Formula & System & Method & Remark & Result \\
\hline
amorphous indium gallium zinc oxide with an atomic ratio of In:Ga:Zn = 1:4:1 & O atom (of a hydroxyl; neighbours In at 2.16 Å (which has 6 O), In at 2.45 Å (6 O); H at 0.970 Å; 0.97 Å from the defect) at interstitial H (charge +1; as a hydroxyl; nearest metals In at 2.5 Å, In at 2.7 Å, Ga at 3.0 Å, In at 3.2 Å and In at 3.3 Å), spectrum broadened by 1 eV, photon energies calibrated using the experimental ZnO peak & r2SCAN with a full core hole & not checked against measurements; a learned potential made the glass & O K-edge XANES peak height (absolute cross section, peak 1 of 2) 1.49 Mb; oxygen K-edge photoabsorption cross section at peak 2 of 2 0.79 Mb \\
amorphous indium gallium zinc oxide with an atomic ratio of In:Ga:Zn = 2:1:3 & O atom (of a hydroxyl; neighbours Zn at 2.06 Å (which has 4 O), In at 2.08 Å (5 O), Zn at 2.14 Å (5 O); H at 1.037 Å; 1.04 Å from the defect) at interstitial H (charge +1; as a hydroxyl; nearest metals In at 2.4 Å, Zn at 2.4 Å, Zn at 2.5 Å, Zn at 2.6 Å and Zn at 2.7 Å), spectrum broadened by 1 eV, photon energies calibrated using the experimental ZnO peak & r2SCAN with half a core hole & not checked against measurements; a learned potential made the glass & O K-edge XANES peak height (absolute cross section, peak 1 of 2) 1.01 Mb; oxygen K-edge photoabsorption cross section at peak 2 of 2 1.31 Mb \\
amorphous indium gallium oxide with an atomic In:Ga ratio of 1:5 & O atom (neighbours Ga at 1.86 Å (which has 5 O), Ga at 1.87 Å (4 O), Ga at 1.90 Å (5 O); 3.82 Å from the defect) at an O vacancy (charge 0; the missing O was bonded to 3 Ga; nearest metals Ga at 1.5 Å, Ga at 1.8 Å, Ga at 2.1 Å, Ga at 3.2 Å and Ga at 3.5 Å), spectrum broadened by 1 eV, photon energies calibrated using the experimental ZnO peak & r2SCAN with a full core hole & not checked against measurements; a learned potential made the glass & O K-edge XANES peak height (absolute cross section, peak 1 of 5) 1.03 Mb; oxygen K-edge photoabsorption cross section at peak 2 of 5 0.95 Mb; O K-edge NEXAFS cross section at the 3rd of 5 maxima 0.98 Mb; maximum cross-section of the 4th of 5 peaks in the O K-edge absorption spectrum 0.89 Mb; maximum cross-section of the 5th of 5 peaks in the O K-edge absorption spectrum 0.33 Mb \\
In₂O₃ (amorphous) & O atom (neighbours In at 2.15 Å (which has 5 O), In at 2.16 Å (5 O), In at 2.27 Å (4 O), In at 2.33 Å (6 O); 2.94 Å from the defect) at an O vacancy (charge 0; the missing O was bonded to 3 In; nearest metals In at 1.9 Å, In at 2.0 Å, In at 2.3 Å, In at 2.5 Å and In at 3.4 Å), spectrum broadened by 1 eV, photon energies calibrated using the experimental ZnO peak & r2SCAN with half a core hole & not checked against measurements; a learned potential made the glass; it may ionize in a larger cell; includes a lasting rearrangement of the glass & O K-edge XANES peak height (absolute cross section, peak 1 of 2) 1.02 Mb; oxygen K-edge photoabsorption cross section at peak 2 of 2 0.98 Mb \\
amorphous gallium zinc oxide with an atomic Ga:Zn ratio of 5:1 & O atom (of a hydroxyl; neighbours Ga at 1.84 Å (which has 4 O), Ga at 1.95 Å (5 O); H at 0.977 Å; 0.98 Å from the defect) at interstitial H (charge +1; as a hydroxyl; nearest metals Ga at 2.4 Å, Ga at 2.4 Å, Ga at 2.8 Å, Zn at 2.9 Å and Ga at 3.0 Å), spectrum broadened by 1 eV, photon energies calibrated using the experimental ZnO peak & r2SCAN with half a core hole & not checked against measurements; a learned potential made the glass & O K-edge XANES peak height (absolute cross section, peak 1 of 3) 1.28 Mb; oxygen K-edge photoabsorption cross section at peak 2 of 3 1.05 Mb; O K-edge NEXAFS cross section at the 3rd of 3 maxima 0.46 Mb \\
amorphous gallium zinc oxide with an atomic Ga:Zn ratio of 1:2 & O atom (neighbours Ga at 1.86 Å (which has 4 O), Ga at 1.87 Å (4 O), Zn at 1.96 Å (4 O)), melt-quench model no. 5, without defects, 1 eV smearing, energy calibration from the experimental ZnO peak position & LAK with a full core hole on r2SCAN geometries & not checked against measurements; a learned potential made the glass & O K-edge XANES peak height (absolute cross section, peak 1 of 2) 1.01 Mb; oxygen K-edge photoabsorption cross section at peak 2 of 2 1.07 Mb \\
amorphous In-Zn oxide (In:Zn = 1:2) & O atom (neighbours Zn at 2.04 Å (which has 4 O), Zn at 2.09 Å (4 O), In at 2.11 Å (5 O), In at 2.15 Å (6 O)), defect-free, quenched sample 3, 1 eV broadening, energy scale calibrated to ZnO's measured peak & r2SCAN with a full core hole & not checked against measurements; a learned potential made the glass & O K-edge XANES peak height (absolute cross section, peak 1 of 3) 1.26 Mb; oxygen K-edge photoabsorption cross section at peak 2 of 3 0.64 Mb; O K-edge NEXAFS cross section at the 3rd of 3 maxima 0.46 Mb \\
amorphous Ga-Zn oxide (Ga:Zn = 1:5) & O atom (neighbours Zn at 1.91 Å (which has 4 O), Zn at 1.99 Å (4 O), Zn at 2.02 Å (4 O), Zn at 2.49 Å (5 O)), defect-free, quenched sample 7, 1 eV broadening, energy scale calibrated to ZnO's measured peak & r2SCAN with a full core hole & not checked against measurements; a learned potential made the glass & O K-edge XANES peak height (absolute cross section, peak 1 of 3) 1.02 Mb; oxygen K-edge photoabsorption cross section at peak 2 of 3 0.68 Mb; O K-edge NEXAFS cross section at the 3rd of 3 maxima 0.53 Mb \\
InGaZnO₄ (amorphous, low density, 4.75 g/cm³) & O atom (neighbours In at 2.07 Å (which has 5 O), In at 2.12 Å (5 O), In at 2.16 Å (5 O)), melt-quench model no. 8, without defects, 1 eV smearing, energy calibration from the experimental ZnO peak position & r2SCAN with a full core hole & not checked against measurements; a learned potential made the glass & O K-edge XANES peak height (absolute cross section, peak 1 of 3) 0.95 Mb; oxygen K-edge photoabsorption cross section at peak 2 of 3 0.68 Mb; O K-edge NEXAFS cross section at the 3rd of 3 maxima 0.76 Mb \\
amorphous In-Ga-Zn oxide (In:Ga:Zn = 2:1:2) & O atom (of a hydroxyl; neighbours Zn at 1.96 Å (which has 4 O), Zn at 1.96 Å (4 O), Zn at 2.19 Å (5 O); H at 0.978 Å; 0.98 Å from the defect) at interstitial H (charge +1; as a hydroxyl; nearest metals Zn at 2.4 Å, Zn at 2.5 Å, Zn at 2.5 Å, In at 2.6 Å and In at 3.0 Å), 1 eV broadening, energy scale calibrated to ZnO's measured peak & r2SCAN with half a core hole & not checked against measurements; a learned potential made the glass; includes a lasting rearrangement of the glass & O K-edge XANES peak height (absolute cross section, peak 1 of 3) 1.28 Mb; oxygen K-edge photoabsorption cross section at peak 2 of 3 1.49 Mb; O K-edge NEXAFS cross section at the 3rd of 3 maxima 0.64 Mb \\
amorphous In-Ga-Zn oxide (In:Ga:Zn = 4:2:3) & O atom (neighbours Ga at 1.83 Å (which has 4 O), Zn at 2.00 Å (4 O), In at 2.11 Å (5 O); 2.72 Å from the defect) at an O vacancy (charge 0; the missing O was bonded to 2 In and 2 Zn; nearest metals Zn at 1.8 Å, In at 1.9 Å, Zn at 2.1 Å, In at 2.4 Å and Ga at 3.4 Å), 1 eV broadening, energy scale calibrated to ZnO's measured peak & r2SCAN with half a core hole & not checked against measurements; a learned potential made the glass & O K-edge XANES peak height (absolute cross section, peak 1 of 5) 0.75 Mb; oxygen K-edge photoabsorption cross section at peak 2 of 5 0.87 Mb; O K-edge NEXAFS cross section at the 3rd of 5 maxima 0.77 Mb; maximum cross-section of the 4th of 5 peaks in the O K-edge absorption spectrum 0.71 Mb; maximum cross-section of the 5th of 5 peaks in the O K-edge absorption spectrum 0.51 Mb \\
amorphous gallium zinc oxide with an atomic Ga:Zn ratio of 1:1 & O atom (neighbours Ga at 1.88 Å (which has 4 O), Ga at 1.88 Å (4 O), Ga at 1.97 Å (5 O)), melt-quench model no. 5, without defects, 1 eV smearing, energy calibration from the experimental ZnO peak position & LAK with a full core hole on r2SCAN geometries & not checked against measurements; a learned potential made the glass & σ_abs at the only O K-edge peak 1.49 Mb \\
amorphous indium gallium oxide with an atomic In:Ga ratio of 3:1 & O atom (neighbours Ga at 1.86 Å (which has 4 O), In at 2.09 Å (5 O), In at 2.22 Å (5 O); 2.57 Å from the defect) at an O vacancy (charge 0; the missing O was bonded to 3 In and 1 Ga; nearest metals Ga at 1.6 Å, In at 2.0 Å, In at 2.3 Å, In at 2.7 Å and Ga at 3.4 Å), spectrum broadened by 1 eV, photon energies calibrated using the experimental ZnO peak & r2SCAN with a full core hole & not checked against measurements; a learned potential made the glass; it may ionize in a larger cell & O K-edge XANES peak height (absolute cross section, peak 1 of 3) 0.92 Mb; oxygen K-edge photoabsorption cross section at peak 2 of 3 0.90 Mb; O K-edge NEXAFS cross section at the 3rd of 3 maxima 0.51 Mb \\
amorphous In-Ga-Zn oxide (In:Ga:Zn = 2:1:1) & O atom (neighbours Ga at 1.83 Å (which has 4 O), In at 2.13 Å (5 O), In at 2.16 Å (6 O)), defect-free, quenched sample 5, 1 eV broadening, energy scale calibrated to ZnO's measured peak & r2SCAN with a full core hole & not checked against measurements; a learned potential made the glass & O K-edge XANES peak height (absolute cross section, peak 1 of 4) 0.93 Mb; oxygen K-edge photoabsorption cross section at peak 2 of 4 0.86 Mb; O K-edge NEXAFS cross section at the 3rd of 4 maxima 0.81 Mb; maximum cross-section of the 4th of 4 peaks in the O K-edge absorption spectrum 0.63 Mb \\
amorphous gallium zinc oxide with an atomic Ga:Zn ratio of 2:1 & O atom (neighbours Ga at 1.88 Å (which has 4 O), Ga at 1.91 Å (4 O), Zn at 1.93 Å (3 O); 2.98 Å from the defect) at an O vacancy (charge +2; the missing O was bonded to 2 Ga and 1 Zn; nearest metals Zn at 2.6 Å, Zn at 3.0 Å, Ga at 3.1 Å, Ga at 3.2 Å and Ga at 3.6 Å), spectrum broadened by 1 eV, photon energies calibrated using the experimental ZnO peak & r2SCAN with half a core hole & not checked against measurements; a learned potential made the glass & O K-edge XANES peak height (absolute cross section, peak 1 of 3) 1.30 Mb; oxygen K-edge photoabsorption cross section at peak 2 of 3 1.16 Mb; O K-edge NEXAFS cross section at the 3rd of 3 maxima 0.58 Mb \\
amorphous indium gallium zinc oxide with an atomic ratio of In:Ga:Zn = 1:2:1 & O atom (of a hydroxyl; neighbours Ga at 1.88 Å (which has 4 O), In at 2.11 Å (4 O); H at 1.005 Å; 1.0 Å from the defect) at interstitial H (charge +1; as a hydroxyl; nearest metals Ga at 2.4 Å, Ga at 2.5 Å, In at 2.6 Å, Ga at 2.7 Å and In at 3.0 Å), spectrum broadened by 1 eV, photon energies calibrated using the experimental ZnO peak & r2SCAN with a full core hole & not checked against measurements; a learned potential made the glass & O K-edge XANES peak height (absolute cross section, peak 1 of 2) 1.02 Mb; oxygen K-edge photoabsorption cross section at peak 2 of 2 1.46 Mb \\
amorphous In-Ga oxide (In:Ga = 2:1) & O atom (neighbours Ga at 1.83 Å (which has 5 O), In at 2.03 Å (5 O), In at 2.14 Å (5 O)), defect-free, quenched sample 4, 1 eV broadening, energy scale calibrated to ZnO's measured peak & LAK with a full core hole on r2SCAN geometries & not checked against measurements; a learned potential made the glass & O K-edge XANES peak height (absolute cross section, peak 1 of 4) 0.82 Mb; oxygen K-edge photoabsorption cross section at peak 2 of 4 0.90 Mb; O K-edge NEXAFS cross section at the 3rd of 4 maxima 0.72 Mb; maximum cross-section of the 4th of 4 peaks in the O K-edge absorption spectrum 0.35 Mb \\
amorphous In-Ga-Zn oxide (In:Ga:Zn = 3:2:1) & O atom (neighbours Ga at 1.83 Å (which has 4 O), Zn at 1.94 Å (4 O), In at 2.35 Å (6 O), In at 2.50 Å (6 O); 2.53 Å from the defect) at an O vacancy (charge +2; the missing O was bonded to 2 In and 1 Ga; nearest metals Ga at 2.3 Å, In at 2.5 Å, In at 2.6 Å, Zn at 2.9 Å and In at 3.1 Å), 1 eV broadening, energy scale calibrated to ZnO's measured peak & r2SCAN with a full core hole & not checked against measurements; a learned potential made the glass & O K-edge XANES peak height (absolute cross section, peak 1 of 2) 1.14 Mb; oxygen K-edge photoabsorption cross section at peak 2 of 2 0.45 Mb \\
amorphous indium zinc oxide with an atomic In:Zn ratio of 1:1 & O atom (neighbours In at 2.02 Å (which has 5 O), In at 2.05 Å (5 O), Zn at 2.09 Å (5 O), Zn at 2.33 Å (5 O); 2.54 Å from the defect) at an O vacancy (charge +2; the missing O was bonded to 3 In and 1 Zn; nearest metals Zn at 1.8 Å, In at 2.5 Å, In at 2.7 Å, In at 2.7 Å and Zn at 3.0 Å), spectrum broadened by 1 eV, photon energies calibrated using the experimental ZnO peak & r2SCAN with a full core hole & not checked against measurements; a learned potential made the glass; includes a lasting rearrangement of the glass & O K-edge XANES peak height (absolute cross section, peak 1 of 4) 0.77 Mb; oxygen K-edge photoabsorption cross section at peak 2 of 4 0.87 Mb; O K-edge NEXAFS cross section at the 3rd of 4 maxima 0.69 Mb; maximum cross-section of the 4th of 4 peaks in the O K-edge absorption spectrum 0.41 Mb \\
amorphous indium gallium zinc oxide with an atomic ratio of In:Ga:Zn = 2:3:1 & O atom (neighbours Ga at 2.01 Å (which has 5 O), Ga at 2.03 Å (5 O), In at 2.10 Å (5 O), In at 2.39 Å (6 O)), melt-quench model no. 8, without defects, 1 eV smearing, energy calibration from the experimental ZnO peak position & r2SCAN with a full core hole & not checked against measurements; a learned potential made the glass & O K-edge XANES peak height (absolute cross section, peak 1 of 4) 1.21 Mb; oxygen K-edge photoabsorption cross section at peak 2 of 4 0.74 Mb; O K-edge NEXAFS cross section at the 3rd of 4 maxima 0.66 Mb; maximum cross-section of the 4th of 4 peaks in the O K-edge absorption spectrum 0.42 Mb \\
amorphous indium gallium oxide with an atomic In:Ga ratio of 1:1 & O atom (neighbours In at 2.04 Å (which has 5 O), In at 2.07 Å (5 O), In at 2.10 Å (5 O); 2.58 Å from the defect) at an O vacancy (charge +2; the missing O was bonded to 3 In and 1 Ga; nearest metals In at 2.4 Å, In at 2.5 Å, Ga at 2.7 Å, In at 2.7 Å and Ga at 3.2 Å), spectrum broadened by 1 eV, photon energies calibrated using the experimental ZnO peak & r2SCAN with a full core hole & not checked against measurements; a learned potential made the glass; the structure isn't a minimum in HSE06 & O K-edge XANES peak height (absolute cross section, peak 1 of 4) 0.97 Mb; oxygen K-edge photoabsorption cross section at peak 2 of 4 0.70 Mb; O K-edge NEXAFS cross section at the 3rd of 4 maxima 0.79 Mb; maximum cross-section of the 4th of 4 peaks in the O K-edge absorption spectrum 0.47 Mb \\
amorphous In-Ga-Zn oxide (In:Ga:Zn = 3:1:1) & O atom (neighbours Ga at 1.86 Å (which has 4 O), Ga at 2.09 Å (4 O), In at 2.17 Å (6 O), In at 2.33 Å (6 O); 2.36 Å from the defect) at an O vacancy (charge 0; the missing O was bonded to 1 In and 2 Ga; nearest metals In at 1.5 Å, Ga at 1.6 Å, Ga at 2.4 Å, Zn at 2.7 Å and In at 3.4 Å), 1 eV broadening, energy scale calibrated to ZnO's measured peak & r2SCAN with a full core hole & not checked against measurements; a learned potential made the glass & O K-edge XANES peak height (absolute cross section, peak 1 of 2) 1.18 Mb; oxygen K-edge photoabsorption cross section at peak 2 of 2 1.09 Mb \\
amorphous indium zinc oxide with an atomic In:Zn ratio of 1:3 & O atom (neighbours Zn at 1.89 Å (which has 3 O), Zn at 2.07 Å (4 O), In at 2.17 Å (6 O), In at 2.26 Å (5 O); 2.56 Å from the defect) at an O vacancy (charge +2; the missing O was bonded to 1 In and 3 Zn; nearest metals Zn at 2.2 Å, Zn at 2.2 Å, In at 2.6 Å, Zn at 2.6 Å and Zn at 3.5 Å), spectrum broadened by 1 eV, photon energies calibrated using the experimental ZnO peak & LAK with a full core hole on r2SCAN geometries & not checked against measurements; a learned potential made the glass & O K-edge XANES peak height (absolute cross section, peak 1 of 3) 0.99 Mb; oxygen K-edge photoabsorption cross section at peak 2 of 3 0.74 Mb; O K-edge NEXAFS cross section at the 3rd of 3 maxima 0.44 Mb \\
amorphous indium zinc oxide with an atomic In:Zn ratio of 5:1 & O atom (neighbours In at 2.11 Å (which has 5 O), In at 2.12 Å (6 O), In at 2.13 Å (4 O); 2.41 Å from the defect) at an O vacancy (charge +2; the missing O was bonded to 4 In; nearest metals In at 2.4 Å, In at 2.4 Å, In at 2.6 Å, In at 2.7 Å and In at 3.6 Å), spectrum broadened by 1 eV, photon energies calibrated using the experimental ZnO peak & LAK with a full core hole on r2SCAN geometries & not checked against measurements; a learned potential made the glass & O K-edge XANES peak height (absolute cross section, peak 1 of 3) 0.80 Mb; oxygen K-edge photoabsorption cross section at peak 2 of 3 0.46 Mb; O K-edge NEXAFS cross section at the 3rd of 3 maxima 0.41 Mb \\